{"formula": "C2H8AgN2O4Re", "sg": "P-1", "xc": "r²SCAN+rVV10 shifted to the HSE06 gap", "absorption threshold for vertical transitions at α = 1 μm⁻¹ [eV]": 4.01, "computed onset energy in excess of the band gap Eg [eV]": 0.13, "absorption threshold for vertical transitions at α = 10 μm⁻¹ [eV]": 5.40, "α at 589 nm (direct transitions only) [per μm]": 0.00, "maximum theoretical PV efficiency for a 0.5-micrometer-thick absorber (direct absorption only) [%]": 0.0}
{"formula": "Heusler Ni2ZrIn", "xc": "DFT (r2SCAN)", "In 5p orbital occupancy per atom": 2.6, "occupied In 5p band center relative to the Fermi level [eV]": -3.21}
{"formula": "triclinic In(IO3)2(OH)·H2O", "sg": "No. 2", "xc": "r²SCAN+rVV10 shifted to the HSE06 gap", "absorption threshold for vertical transitions at α = 1 μm⁻¹ [eV]": 5.21, "computed onset energy in excess of the band gap Eg [eV]": 0.22, "absorption threshold for vertical transitions at α = 10 μm⁻¹ [eV]": 5.37, "α at 589 nm (direct transitions only) [per μm]": 0.00, "maximum theoretical PV efficiency for a 0.5-micrometer-thick absorber (direct absorption only) [%]": 0.0}
{"formula": "monoclinic Rb3CuHg2F9", "sg": "No. 12", "xc": "DFT (r2SCAN)", "n-type DOS effective mass [m_0]": 1.3, "effective density of states in the conduction band at 300 K [cm^-3]": 3.9e+19, "ΔE to next CB (same spin) [eV]": 0.23, "mh* [m_0]": 1.7, "density of states effective mass of holes [m_0]": 3.1, "valence band effective density of states Nv at 300 K [cm^-3]": 1.4e+20}
{"formula": "Ba2Ni3As4", "sg": "Fmmm", "xc": "DFT (r2SCAN)", "R(450 nm) [%]": 44, "R(550 nm) [%]": 42, "R(633 nm) [%]": 42, "R(650 nm) [%]": 42}
{"formula": "Ni2Rh3O8", "sg": "C2/m", "xc": "r²SCAN+U", "46 component of the elastic stiffness tensor in Voigt notation [GPa]": -2.7}
{"formula": "rhombohedral ScPd6In8", "sg": "No. 148", "xc": "DFT (r2SCAN)", "first-neighbor distance r(Pd–In) [angstrom]": 2.74, "first-neighbor distance r(Sc–Pd) [angstrom]": 2.75}
{"formula": "tetragonal Hf5MnRu4", "sg": "No. 123", "xc": "DFT (r2SCAN)", "site-projected magnetic moment of Mn [Bohr magnetons]": 0.21}
{"formula": "orthorhombic Ca2IrPdAl4", "sg": "No. 38", "xc": "DFT (r2SCAN)", "resistivity–mean free path product along the worst axis [×10⁻¹⁶ Ω m²]": 24.9}
{"formula": "orthorhombic ZrFeZn", "sg": "No. 74", "xc": "DFT (r2SCAN)", "net magnetic moment μ [μ_B/atom]": 0.47}
{"formula": "monoclinic Tl3Sc2SbS6", "sg": "No. 12", "xc": "DFT (r2SCAN)", "mean atomic volume [A^3/atom]": 24.2}
{"formula": "cubic Fr2KRhF6", "sg": "No. 225", "xc": "DFT (r2SCAN)", "first-neighbor distance r(Rh–F) [angstrom]": 1.99, "first-neighbor distance r(K–F) [angstrom]": 2.58, "first-neighbor distance r(Fr–F) [angstrom]": 3.25}
{"formula": "orthorhombic NiPd3O6", "sg": "No. 65", "xc": "r²SCAN+U", "c-axis hole mass mh,c [m_0]": 0.51, "effective hole mass parallel to a [m_0]": 15, "hole mass along the b-axis [m_0]": 18}
{"formula": "tetragonal RbKEu2As2", "sg": "No. 99", "xc": "hybrid DFT (HSE06)", "computed band gap [eV]": 1.25}
{"formula": "CoPtGa2", "sg": "P4/mmm", "xc": "DFT (r2SCAN)", "average Bader volume per Co atom [Å^3]": 12.1, "average Bader volume per Pt atom [Å^3]": 18.6, "average Bader volume per Ga atom [Å^3]": 11.2}
{"formula": "tetragonal AgZn2AlSe4", "sg": "No. 121", "xc": "DFT (r2SCAN)", "G [GPa]": 23.9, "Young modulus [GPa]": 63.7, "Poisson's ratio σ": 0.33, "ρ [g/cc]": 5.10, "modulus of hydrostatic compression [GPa]": 62.6, "Ranganathan–Ostoja-Starzewski anisotropy index": 0.77}
{"formula": "tetragonal BaNiRuP2", "sg": "No. 119", "xc": "DFT (r2SCAN)", "interband ε2 at 0.5 eV": 29, "interband ε2 at 0.75 eV": 24, "interband ε2 at 1 eV": 15, "interband ε2 at 1.25 eV": 16, "interband ε2 at 1.5 eV": 13, "interband ε2 at 2 eV": 11}
{"formula": "Ba4Pt5P5", "sg": "Cmcm", "xc": "DFT (r2SCAN)", "density of states at the Fermi level [per eV per atom]": 0.36}
{"formula": "Ru5InSi4", "sg": "P4/mmm", "xc": "DFT (r2SCAN)", "remark": "metallic, and in good metals electrons carry most of the heat", "bulk-to-shear modulus ratio": 2.65, "longitudinal wave velocity [km/s]": 6.23, "transverse wave speed cT [km/s]": 3.12, "mean acoustic wave velocity [km/s]": 3.50, "Debye temperature TD [K]": 441, "minimum lattice contribution to the thermal conductivity [W m⁻¹ K⁻¹]": 1.2}
{"formula": "monoclinic HfTi5C6", "sg": "No. 12", "xc": "DFT (r2SCAN)", "remark": "metallic, and in good metals electrons carry most of the heat", "bulk-to-shear modulus ratio": 1.36, "longitudinal wave velocity [km/s]": 8.89, "transverse wave speed cT [km/s]": 5.42, "mean acoustic wave velocity [km/s]": 5.98, "Debye temperature TD [K]": 812, "minimum lattice contribution to the thermal conductivity [W m⁻¹ K⁻¹]": 2.3}
{"formula": "monoclinic BiP5", "sg": "No. 11", "xc": "DFT (r2SCAN)", "Fermi-level DOS including spin-orbit effects [per eV per atom]": 0.08}
{"formula": "hexagonal Mg4Pt2AlSi", "sg": "No. 187", "xc": "DFT (r2SCAN)", "CIELAB lightness": 77, "a* value": 0.00, "CIE b*": 6, "C*ab": 6}
{"formula": "monoclinic Rb3TcCl7", "sg": "No. 8", "xc": "r²SCAN+rVV10 shifted to the HSE06 gap", "absorption threshold for vertical transitions at α = 1 μm⁻¹ [eV]": 3.20, "computed onset energy in excess of the band gap Eg [eV]": 0.02, "absorption threshold for vertical transitions at α = 10 μm⁻¹ [eV]": 3.60, "α at 589 nm (direct transitions only) [per μm]": 0.00, "maximum theoretical PV efficiency for a 0.5-micrometer-thick absorber (direct absorption only) [%]": 2.8}
{"formula": "monoclinic KTl2SnBr6", "sg": "No. 14", "xc": "r²SCAN+rVV10", "first-neighbor distance r(Sn–Br) [angstrom]": 2.77, "first-neighbor distance r(K–Br) [angstrom]": 3.17, "first-neighbor distance r(Tl–Br) [angstrom]": 3.23}
{"formula": "rhombohedral NiCu4", "sg": "No. 166", "xc": "DFT (r2SCAN)", "remark": "metallic, and in good metals electrons carry most of the heat", "longitudinal wave velocity [km/s]": 5.34, "transverse wave speed cT [km/s]": 2.69, "mean acoustic wave velocity [km/s]": 3.01, "Debye temperature TD [K]": 401, "minimum lattice contribution to the thermal conductivity [W m⁻¹ K⁻¹]": 1.2}
{"formula": "tetragonal VMo7", "sg": "No. 123", "xc": "DFT (r2SCAN)", "vanadium electric field gradient (Vzz) [×10²¹ V/m²]": -0.14, "asymmetry parameter of the electric field gradient at V": 0.00, "absolute value of eQV_zz/h at the vanadium nucleus [MHz]": 0.180, "highest zero-field quadrupole resonance frequency of the V nuclei [MHz]": 0.039}
{"formula": "cubic PtAsSe", "sg": "No. 198", "xc": "DFT (r2SCAN)", "arsenic electric field gradient (Vzz) [×10²¹ V/m²]": 17.4, "asymmetry parameter of the electric field gradient at As": 0.00, "absolute value of eQV_zz/h at the arsenic nucleus [MHz]": 131, "highest zero-field quadrupole resonance frequency of the As nuclei [MHz]": 65.6, "selenium electric field gradient (Vzz) [×10²¹ V/m²]": 7.03, "asymmetry parameter of the electric field gradient at Se": 0.00}
{"formula": "tetragonal K2InGaO4", "sg": "No. 82", "xc": "DFT (r2SCAN)", "absolute value of eQV_zz/h at the gallium nucleus [MHz]": 17.1, "highest zero-field quadrupole resonance frequency of the Ga nuclei [MHz]": 8.57, "oxygen electric field gradient (Vzz) [×10²¹ V/m²]": 7.37, "asymmetry parameter of the electric field gradient at O": 0.41, "absolute value of eQV_zz/h at the oxygen nucleus [MHz]": 4.56, "highest zero-field quadrupole resonance frequency of the O nuclei [MHz]": 1.33}
{"formula": "YAu2Si2", "sg": "I4/mmm", "xc": "DFT (r2SCAN)", "G [GPa]": 48.8, "Young modulus [GPa]": 130, "Poisson's ratio σ": 0.33, "ρ [g/cc]": 9.74, "modulus of hydrostatic compression [GPa]": 126, "Ranganathan–Ostoja-Starzewski anisotropy index": 0.64}
{"formula": "Zr4CrBi2", "sg": "I4/mcm", "xc": "DFT (r2SCAN)", "absolute value of eQV_zz/h at the chromium nucleus [MHz]": 3.71, "highest zero-field quadrupole resonance frequency of the Cr nuclei [MHz]": 1.86, "bismuth electric field gradient (Vzz) [×10²¹ V/m²]": 30.6, "asymmetry parameter of the electric field gradient at Bi": 0.30, "absolute value of eQV_zz/h at the bismuth nucleus [MHz]": 312, "highest zero-field quadrupole resonance frequency of the Bi nuclei [MHz]": 51.6}
{"formula": "trigonal Hf4GeAs3", "sg": "No. 164", "xc": "DFT (r2SCAN)", "bulk modulus B0 [GPa]": 132}
{"formula": "orthorhombic K2BaOsO5", "sg": "No. 71", "xc": "hybrid DFT (HSE06)", "computed band gap [eV]": 1.27}